{"compound": "unsaturated bond on a Si atom bonded to three O atoms, close to the interface of SiO₂ on Si₀.₇₅Ge₀.₂₅(001) strained to match Si", "system": "3.6 Å into the amorphous SiO2 from interface 2, total charge 0, reaction: Si-H + HF → Si-F + H2", "method": "RPBE", "remark": "one path at one site in one model; not checked against measurements", "EIS − [E(neutral passivated site) + E(HF, gas)] [eV]": -0.03, "saddle-point energy measured from the neutral passivated site and a gas-phase HF molecule at infinite separation [eV]": 1.52, "reaction energy at infinite separation of reactants and products [eV]": -1.20}
{"compound": "dangling bond of Si3≡Si• type near the Si(001)/Si₂N₂O interface", "system": "1.0 Å into the Si from interface 2, total charge 0, reaction: Si-H + HF → Si-F + H2", "method": "HSE06 hybrid DFT", "remark": "one path at one site in one model; the bonds that change differ from those named; not checked against measurements", "EIS − [E(neutral passivated site) + E(HF, gas)] [eV]": 0.65, "saddle-point energy measured from the neutral passivated site and a gas-phase HF molecule at infinite separation [eV]": 2.26, "energy of the reaction end point, taking the isolated charge-neutral passivated site plus HF(g) as zero [eV]": 0.16, "reaction energy at infinite separation of reactants and products [eV]": -0.63}
{"compound": "N3≡Ga• dangling bond near the Si₃N₄/GaN polar-face interfaces", "system": "0.6 Å into the GaN from interface 1, the Ga face, (0001), of GaN against Si3N4, total charge 0, reaction: Ga-H + HF → Ga-F + H2", "method": "RPBE", "remark": "one path at one site in one model; not checked against measurements", "EIS − [E(neutral passivated site) + E(HF, gas)] [eV]": 2.32, "energy of the reaction end point, taking the isolated charge-neutral passivated site plus HF(g) as zero [eV]": 1.48, "reaction energy at infinite separation of reactants and products [eV]": -1.04}
{"compound": "(001) silicon with a SiO₂ overlayer", "system": "Si dangling bond (backed by three Si, a model of the Pb1 centre) near the interface, 0.6 Å into the Si from interface 2, total charge 0, reaction: Si-H + HF → Si-F + H2", "method": "HISS", "remark": "one path at one site in one model; not checked against measurements", "EIS − [E(neutral passivated site) + E(HF, gas)] [eV]": -0.01, "saddle-point energy measured from the neutral passivated site and a gas-phase HF molecule at infinite separation [eV]": 1.75, "reaction energy at infinite separation of reactants and products [eV]": -0.77}
{"compound": "trivalent carbon defect bonded to three silicon atoms near the interface of SiO₂ on the polar faces of 4H-SiC", "system": "0.8 Å into the 4H-SiC from interface 2, the C face, (000-1), of 4H-SiC against SiO2, total charge 0, reaction: C-H + HF → C-F + H2", "method": "HISS", "remark": "one path at one site in one model; not checked against measurements", "EIS − [E(neutral passivated site) + E(HF, gas)] [eV]": -0.09, "energy of the reaction end point, taking the isolated charge-neutral passivated site plus HF(g) as zero [eV]": 2.17, "reaction energy at infinite separation of reactants and products [eV]": 2.14}